Compound & Case & Method & Remark & Initial-state contribution to the O 1s binding energy shift from the average over O atoms in the defect-free film [eV] & O 1s binding energy shift without final-state effects, relative to the same atom in the absence of the defect [eV] \\
\hline
melt-quenched amorphous InGaZnO4 (quench rate 3 K/ps) & O atom (bonded to 1 In and 3 Zn; 3.90 Å from the defect) at an O vacancy holding one H (charge +1; as H on metal; the missing O was bonded to 3 In and 1 Zn; nearest metals In at 2.1 Å, In at 2.1 Å, In at 2.5 Å, Zn at 2.7 Å and Ga at 3.1 Å) & r2SCAN & not checked against measurements; a learned potential made the glass; without the cell's charged background, about 0.2 eV higher per unit of positive charge; with the core hole its sign may differ & 0.12 & 0.17 \\